First-principles data

CsK2Sb (space group Fm-3m) / r²SCAN+rVV10 / per-atom electron population of the occupied Cs(5p) states: 6.0 / VBM-referenced center of mass of the occupied Cs 5p partial DOS: -10.06 eV / per-atom electron population of the occupied K(3p) states: 6.0 / VBM-referenced center of mass of the occupied K 3p partial DOS: -14.86 eV / per-atom electron population of the occupied Sb(5s) states: 1.8 / VBM-referenced center of mass of the occupied Sb 5s partial DOS: -7.23 eV
Zr₃GeAs₂ (space group Immm, no. 71) / r2SCAN / per-atom electron population of the occupied As(4s) states: 1.5 / normalized first moment of the occupied As 4s projected density of states about E_F: -11.94 eV / per-atom electron population of the occupied As(4p) states: 3.8 / normalized first moment of the occupied As 4p projected density of states about E_F: -3.99 eV
Ag₂TeF₆ (space group P4₂/mnm, no. 136) / r2SCAN / per-atom electron population of the occupied Ag(4d) states: 9.9 / VBM-referenced center of mass of the occupied Ag 4d partial DOS: -1.30 eV / per-atom electron population of the occupied Te(5s) states: 1.8 / VBM-referenced center of mass of the occupied Te 5s partial DOS: -8.96 eV / per-atom electron population of the occupied Te(5p) states: 1.4 / VBM-referenced center of mass of the occupied Te 5p partial DOS: -6.99 eV
YbNi4Tl (space group F-43m) / r2SCAN / per-atom electron population of the occupied Yb(5d) states: 2.5 / normalized first moment of the occupied Yb 5d projected density of states about E_F: -3.40 eV / per-atom electron population of the occupied Yb(4f) states: 13.6 / normalized first moment of the occupied Yb 4f projected density of states about E_F: -0.33 eV / per-atom electron population of the occupied Ni(3d) states: 8.9 / normalized first moment of the occupied Ni 3d projected density of states about E_F: -1.72 eV
C₁₂H₁₀N₂S₂ (space group P2₁, no. 4) / r²SCAN+rVV10 / per-atom electron population of the occupied C(2p) states: 2.8 / VBM-referenced center of mass of the occupied C 2p partial DOS: -4.97 eV / per-atom electron population of the occupied H(1s) states: 0.7 / VBM-referenced center of mass of the occupied H 1s partial DOS: -5.92 eV / per-atom electron population of the occupied N(2p) states: 3.6 / VBM-referenced center of mass of the occupied N 2p partial DOS: -3.24 eV
Al₄PtB (space group I4₁/amd, no. 141) / r2SCAN / per-atom electron population of the occupied Pt(5d) states: 9.0 / normalized first moment of the occupied Pt 5d projected density of states about E_F: -4.98 eV / per-atom electron population of the occupied Al(3p) states: 1.9 / normalized first moment of the occupied Al 3p projected density of states about E_F: -4.52 eV / per-atom electron population of the occupied B(2p) states: 2.9 / normalized first moment of the occupied B 2p projected density of states about E_F: -3.81 eV
OsMgF₆ (space group R3̄, no. 148) / r2SCAN / per-atom electron population of the occupied Os(5d) states: 5.4 / VBM-referenced center of mass of the occupied Os 5d partial DOS: -4.06 eV / per-atom electron population of the occupied F(2p) states: 5.6 / VBM-referenced center of mass of the occupied F 2p partial DOS: -5.90 eV
TaTeSe (space group P2₁/m, no. 11) / r²SCAN+rVV10 / per-atom electron population of the occupied Ta(5d) states: 4.0 / normalized first moment of the occupied Ta 5d projected density of states about E_F: -3.23 eV / per-atom electron population of the occupied Te(5s) states: 1.8 / normalized first moment of the occupied Te 5s projected density of states about E_F: -11.65 eV / per-atom electron population of the occupied Te(5p) states: 4.2 / normalized first moment of the occupied Te 5p projected density of states about E_F: -3.28 eV
CoTi₁₀Sb₅ (space group I422, no. 97) / r2SCAN / per-atom electron population of the occupied Ti(3d) states: 3.0 / normalized first moment of the occupied Ti 3d projected density of states about E_F: -1.44 eV / per-atom electron population of the occupied Co(3d) states: 7.8 / normalized first moment of the occupied Co 3d projected density of states about E_F: -2.26 eV / per-atom electron population of the occupied Sb(5s) states: 1.5 / normalized first moment of the occupied Sb 5s projected density of states about E_F: -10.49 eV
Sn₂Ta₃Ti₃ (space group R32, no. 155) / r2SCAN / per-atom electron population of the occupied Ti(3d) states: 2.9 / normalized first moment of the occupied Ti 3d projected density of states about E_F: -1.44 eV / per-atom electron population of the occupied Ta(5d) states: 4.2 / normalized first moment of the occupied Ta 5d projected density of states about E_F: -1.77 eV / per-atom electron population of the occupied Sn(5s) states: 1.3 / normalized first moment of the occupied Sn 5s projected density of states about E_F: -8.48 eV
KNaCmTaO5 (space group P4/nmm) / r2SCAN / per-atom electron population of the occupied K(3p) states: 6.0 / VBM-referenced center of mass of the occupied K 3p partial DOS: -13.78 eV / Cm 6d PDOS per atom integrated over occupied states: 1.1 / occupied Cm 6d band center relative to the VBM: -3.80 eV / Cm 5f PDOS per atom integrated over occupied states: 7.1 / occupied Cm 5f band center relative to the VBM: -1.26 eV
TmCuAl (space group P-62m) / r2SCAN / per-atom electron population of the occupied Tm(5d) states: 2.2 / normalized first moment of the occupied Tm 5d projected density of states about E_F: -2.25 eV / per-atom electron population of the occupied Cu(3d) states: 9.7 / normalized first moment of the occupied Cu 3d projected density of states about E_F: -3.56 eV / per-atom electron population of the occupied Al(3p) states: 2.5 / normalized first moment of the occupied Al 3p projected density of states about E_F: -2.67 eV
PaNBr (space group R-3m) / r²SCAN+rVV10 / per-atom electron population of the occupied Br(4p) states: 5.2 / VBM-referenced center of mass of the occupied Br 4p partial DOS: -4.64 eV
TaFe₃Sr₃Si₂O₁₄ (space group P321, no. 150) / r²SCAN+U / per-atom electron population of the occupied O(2p) states: 5.2 / VBM-referenced center of mass of the occupied O 2p partial DOS: -2.31 eV
Mn₂ScYSi₂ (space group P4mm, no. 99) / r2SCAN / per-atom electron population of the occupied Y(4d) states: 2.3 / normalized first moment of the occupied Y 4d projected density of states about E_F: -2.25 eV / per-atom electron population of the occupied Sc(3d) states: 1.8 / normalized first moment of the occupied Sc 3d projected density of states about E_F: -1.76 eV / per-atom electron population of the occupied Mn(3d) states: 5.6 / normalized first moment of the occupied Mn 3d projected density of states about E_F: -3.15 eV
AlInCu₂Pt₂Zr₂ (space group P4̄m2, no. 115) / r2SCAN / per-atom electron population of the occupied Zr(4d) states: 3.2 / normalized first moment of the occupied Zr 4d projected density of states about E_F: -2.78 eV / per-atom electron population of the occupied Pt(5d) states: 8.9 / normalized first moment of the occupied Pt 5d projected density of states about E_F: -3.94 eV / per-atom electron population of the occupied Cu(3d) states: 9.7 / normalized first moment of the occupied Cu 3d projected density of states about E_F: -3.14 eV